Within DFT-r2SCAN, Ca2IrGa2 (space group C2/c) is found to have an imaginary part of the dielectric constant due to interband transitions at 0.5 eV of 80, an imaginary part of the dielectric constant due to interband transitions at 0.75 eV of 45, an imaginary part of the dielectric constant due to interband transitions at 1 eV of 28, an imaginary part of the dielectric constant due to interband transitions at 1.25 eV of 20, an imaginary part of the dielectric constant due to interband transitions at 1.5 eV of 15 and an imaginary part of the dielectric constant due to interband transitions at 2 eV of 11. Within DFT-r2SCAN, Ni6CuZn (space group P-6m2) is found to have an imaginary part of the dielectric constant due to interband transitions at 0.5 eV of 98, an imaginary part of the dielectric constant due to interband transitions at 0.75 eV of 64, an imaginary part of the dielectric constant due to interband transitions at 1 eV of 43, an imaginary part of the dielectric constant due to interband transitions at 1.25 eV of 28, an imaginary part of the dielectric constant due to interband transitions at 1.5 eV of 22 and an imaginary part of the dielectric constant due to interband transitions at 2 eV of 18. HfRhRuSc (space group P4mm) was studied in DFT-r2SCAN, where its imaginary part of the dielectric constant due to interband transitions at 0.5 eV equals 61, its imaginary part of the dielectric constant due to interband transitions at 0.75 eV equals 43, its imaginary part of the dielectric constant due to interband transitions at 1 eV equals 39, its imaginary part of the dielectric constant due to interband transitions at 1.25 eV equals 34, its imaginary part of the dielectric constant due to interband transitions at 1.5 eV equals 28 and its imaginary part of the dielectric constant due to interband transitions at 2 eV equals 14. Within DFT-r2SCAN, BGaNb$_{4}$ (space group P4/mcc) is found to have an imaginary part of the dielectric constant due to interband transitions at 0.5 eV of 60, an imaginary part of the dielectric constant due to interband transitions at 0.75 eV of 38, an imaginary part of the dielectric constant due to interband transitions at 1 eV of 33, an imaginary part of the dielectric constant due to interband transitions at 1.25 eV of 39, an imaginary part of the dielectric constant due to interband transitions at 1.5 eV of 34 and an imaginary part of the dielectric constant due to interband transitions at 2 eV of 29. In$_{3}$Pd$_{3}$Zn (space group R-3m) was studied in DFT-r2SCAN, where its imaginary part of the dielectric constant due to interband transitions at 3 eV equals 7.9 and its imaginary part of the dielectric constant due to interband transitions at 5 eV equals 5.7. Within DFT-r2SCAN, AsN$_{2}$Pa$_{2}$ (space group P-3m1) is found to have an imaginary part of the dielectric constant due to interband transitions at 0.5 eV of 10, an imaginary part of the dielectric constant due to interband transitions at 0.75 eV of 7.7, an imaginary part of the dielectric constant due to interband transitions at 1 eV of 10, an imaginary part of the dielectric constant due to interband transitions at 1.25 eV of 4.3, an imaginary part of the dielectric constant due to interband transitions at 1.5 eV of 3.3 and an imaginary part of the dielectric constant due to interband transitions at 2 eV of 10. Within DFT-r2SCAN, AlCrNiRu (space group F-43m) is found to have an imaginary part of the dielectric constant due to interband transitions at 3 eV of 17 and an imaginary part of the dielectric constant due to interband transitions at 5 eV of 7.1. Within r2SCAN+rVV10, PPt$_{2}$Te$_{2}$ (space group P6$_{3}$/mmc) is found to have an imaginary part of the dielectric constant due to interband transitions at 3 eV of 11 and an imaginary part of the dielectric constant due to interband transitions at 5 eV of 6.2. PdRhSnZr (space group F-43m) was studied in DFT-r2SCAN, where its imaginary part of the dielectric constant due to interband transitions at 3 eV equals 14 and its imaginary part of the dielectric constant due to interband transitions at 5 eV equals 14. Within DFT-r2SCAN, CoHfSi (space group Cmcm) is found to have an imaginary part of the dielectric constant due to interband transitions at 3 eV of 12 and an imaginary part of the dielectric constant due to interband transitions at 5 eV of 8.2. Ga$_{10}$La$_{3}$Pt (space group Pmmm) was studied in DFT-r2SCAN, where its imaginary part of the dielectric constant due to interband transitions at 3 eV equals 17 and its imaginary part of the dielectric constant due to interband transitions at 5 eV equals 8.7. Within DFT-r2SCAN, V5Mo4Ru (space group P4/mmm) is found to have an imaginary part of the dielectric constant due to interband transitions at 0.5 eV of 87, an imaginary part of the dielectric constant due to interband transitions at 0.75 eV of 51, an imaginary part of the dielectric constant due to interband transitions at 1 eV of 48, an imaginary part of the dielectric constant due to interband transitions at 1.25 eV of 40, an imaginary part of the dielectric constant due to interband transitions at 1.5 eV of 35 and an imaginary part of the dielectric constant due to interband transitions at 2 eV of 29. Ca$_{4}$N$_{2}$PbTl (space group Amm2) was studied in DFT-r2SCAN, where its imaginary part of the dielectric constant due to interband transitions at 3 eV equals 11 and its imaginary part of the dielectric constant due to interband transitions at 5 eV equals 4.4. Al$_{4}$LaPt (space group Cmcm) was studied in DFT-r2SCAN, where its imaginary part of the dielectric constant due to interband transitions at 3 eV equals 14 and its imaginary part of the dielectric constant due to interband transitions at 5 eV equals 7.3. Within DFT-r2SCAN, CaCu$_{6}$Sb$_{4}$ (space group P-6) is found to have an imaginary part of the dielectric constant due to interband transitions at 0.5 eV of 141, an imaginary part of the dielectric constant due to interband transitions at 0.75 eV of 75, an imaginary part of the dielectric constant due to interband transitions at 1 eV of 42, an imaginary part of the dielectric constant due to interband transitions at 1.25 eV of 26, an imaginary part of the dielectric constant due to interband transitions at 1.5 eV of 21 and an imaginary part of the dielectric constant due to interband transitions at 2 eV of 20. Within DFT-r2SCAN, Ag$_{4}$AuGa$_{3}$Sr$_{2}$ (space group P-4m2) is found to have an imaginary part of the dielectric constant due to interband transitions at 0.5 eV of 79, an imaginary part of the dielectric constant due to interband transitions at 0.75 eV of 54, an imaginary part of the dielectric constant due to interband transitions at 1 eV of 36, an imaginary part of the dielectric constant due to interband transitions at 1.25 eV of 28, an imaginary part of the dielectric constant due to interband transitions at 1.5 eV of 19 and an imaginary part of the dielectric constant due to interband transitions at 2 eV of 11. Y3Mg3Ag2Au (space group P-62m) was studied in DFT-r2SCAN, where its imaginary part of the dielectric constant due to interband transitions at 0.5 eV equals 96, its imaginary part of the dielectric constant due to interband transitions at 0.75 eV equals 42, its imaginary part of the dielectric constant due to interband transitions at 1 eV equals 26, its imaginary part of the dielectric constant due to interband transitions at 1.25 eV equals 21, its imaginary part of the dielectric constant due to interband transitions at 1.5 eV equals 24 and its imaginary part of the dielectric constant due to interband transitions at 2 eV equals 16. Within DFT-r2SCAN, RuPd8 (space group I4/mmm) is found to have an imaginary part of the dielectric constant due to interband transitions at 0.5 eV of 78, an imaginary part of the dielectric constant due to interband transitions at 0.75 eV of 63, an imaginary part of the dielectric constant due to interband transitions at 1 eV of 63, an imaginary part of the dielectric constant due to interband transitions at 1.25 eV of 50, an imaginary part of the dielectric constant due to interband transitions at 1.5 eV of 40 and an imaginary part of the dielectric constant due to interband transitions at 2 eV of 24. Sr2Ga3Si (space group Fmmm) was studied in DFT-r2SCAN, where its imaginary part of the dielectric constant due to interband transitions at 0.5 eV equals 21, its imaginary part of the dielectric constant due to interband transitions at 0.75 eV equals 6.5, its imaginary part of the dielectric constant due to interband transitions at 1 eV equals 4.9, its imaginary part of the dielectric constant due to interband transitions at 1.25 eV equals 5.4, its imaginary part of the dielectric constant due to interband transitions at 1.5 eV equals 11 and its imaginary part of the dielectric constant due to interband transitions at 2 eV equals 19. Zr2AuZn2 (space group C2/m) was studied in DFT-r2SCAN, where its imaginary part of the dielectric constant due to interband transitions at 0.5 eV equals 70, its imaginary part of the dielectric constant due to interband transitions at 0.75 eV equals 58, its imaginary part of the dielectric constant due to interband transitions at 1 eV equals 44, its imaginary part of the dielectric constant due to interband transitions at 1.25 eV equals 33, its imaginary part of the dielectric constant due to interband transitions at 1.5 eV equals 25 and its imaginary part of the dielectric constant due to interband transitions at 2 eV equals 18. AsPtTh (space group P3m1) was studied in DFT-r2SCAN, where its imaginary part of the dielectric constant due to interband transitions at 3 eV equals 15 and its imaginary part of the dielectric constant due to interband transitions at 5 eV equals 11. Within DFT-r2SCAN, ZrRh (space group Pm-3m) is found to have an imaginary part of the dielectric constant due to interband transitions at 3 eV of 11 and an imaginary part of the dielectric constant due to interband transitions at 5 eV of 12. Ga$_{7}$Ir$_{2}$Sc (space group I4/mmm) was studied in DFT-r2SCAN, where its imaginary part of the dielectric constant due to interband transitions at 3 eV equals 13 and its imaginary part of the dielectric constant due to interband transitions at 5 eV equals 8.7. Al$_{2}$CuSe$_{4}$ (space group P-42m) was studied in DFT-r2SCAN, where its imaginary part of the dielectric constant due to interband transitions at 0.5 eV equals 7.0, its imaginary part of the dielectric constant due to interband transitions at 0.75 eV equals 3.4, its imaginary part of the dielectric constant due to interband transitions at 1 eV equals 1.6, its imaginary part of the dielectric constant due to interband transitions at 1.25 eV equals 0.97, its imaginary part of the dielectric constant due to interband transitions at 1.5 eV equals 1.9 and its imaginary part of the dielectric constant due to interband transitions at 2 eV equals 1.4.